Crystal; Space group; System; measured; Functional; Result
beta-Al2TiO5; Cmcm; -; refractive index = 2.025 (at 589 nm, least principal value); DFT (LDA); "average high-frequency dielectric constant 4.196; n_∞ (orientational average) 2.048"
CdZn3SeTe3; Amm2; +0.5% biaxial strain in the (010) plane; -; DFT-PBEsol; theoretical E_g (direct) 0.782 eV